PET-OMAD-S (machine-learned potential) predicts that BaAg2S2 (I4/mmm) has a G<sub>VRH</sub> of 25.54 GPa, an E<sub>Hill</sub> of 67.21 GPa, an elastic stiffness coefficient c<sub>11</sub> of 105.3 GPa, an elastic stiffness coefficient c<sub>12</sub> of 39.82 GPa, an elastic stiffness coefficient c<sub>13</sub> of 39.93 GPa and an elastic stiffness coefficient c<sub>33</sub> of 97.61 GPa.
DFT (r2SCAN) predicts that Ta<sub>6</sub>O (No. 12) (+2.4% biaxial strain in (001), no Poisson relaxation) has an average nearest-neighbor distance of 2.204 Å, a shortest bond length from Ta to its first coordination sphere of 2.077 Å and a longest Ta–X distance (X = first-shell neighbor) of 2.299 Å.
DFT (PBEsol) gives MgHg<sub>2</sub>Zn<sub>3</sub>S<sub>6</sub> (No. 8) (remark: doubtful) an average electronic part of the relative permittivity of 6.699 and a directionally averaged long-wavelength refractive index of 2.588.
DFT (LDA) predicts that YCoAl<sub>5</sub> (No. 123) (remark: doubtful: it includes the strain energy of another functional's geometry) has a formation energy per atom of -0.52 eV per atom.
hybrid DFT (HSE06) predicts that Pb<sub>3</sub>SnO<sub>6</sub> (No. 148) (under an applied pressure of 1.5 GPa) has a computed energy band gap of 1.81 eV.
DFT (PBEsol) predicts that Li<sub>2</sub>Hg<sub>2</sub>PSb (No. 160) has a N(E) within ~0.2 eV of E<sub>F</sub> of 0.096 states/eV per atom, a G<sub>VRH</sub> of 22.93 GPa, an E<sub>Hill</sub> of 59.58 GPa, an elastic stiffness coefficient c<sub>11</sub> of 79.09 GPa, an elastic stiffness coefficient c<sub>12</sub> of 36.51 GPa and an elastic stiffness coefficient c<sub>13</sub> of 30.67 GPa.
DFT (r2SCAN) gives wolframite-type scandium niobate (No. 13) (under uniaxial strain of +2% in the [001] direction) a wavenumber of the lowest-lying optical phonon at the Brillouin zone centre (negative if imaginary) of 134.8 cm^-1, an average electronic part of the relative permittivity of 5.000 and a directionally averaged long-wavelength refractive index of 2.236.
SCAN+rVV10 gives t-hafnium oxide (+2.4% biaxial strain in (100), no Poisson relaxation) an energy difference ΔE with respect to the unstrained lattice of 15.07 meV atom⁻¹ and a mean in-plane stress σ<sub>∥</sub> (positive = tensile) of 8.997 GPa.
DFT (PBEsol) gives Sc2InN3 (I4/mmm) (at 20 GPa) (remark: without LO-TO splitting) a highest phonon wavenumber at q = 0 (without LO–TO splitting) of 627 cm^-1.
DFT (r2SCAN) predicts that PbCd<sub>4</sub>Se<sub>5</sub> (No. 44) (applied [100]–[010] shear of +5.4%) has an energy difference ΔE with respect to the unstrained lattice of 1.798 meV atom⁻¹ and a shear stress component of 0.349 GPa.
DFT (LDA) gives PtAl (C2/m) (remark: doubtful: it includes the strain energy of another functional's geometry) a formation energy per atom of -1.03 eV per atom. In experiments on PtAl (P213), the formation enthalpy is -47.95 kcal/mol (298 K).
DFT (PBEsol) predicts that Pb4SnSe2Te3 (R3m) (-1.5% biaxial strain in the (0001) plane) has a wavenumber of the lowest-lying optical phonon at the Brillouin zone centre (negative if imaginary) of 33.55 cm^-1.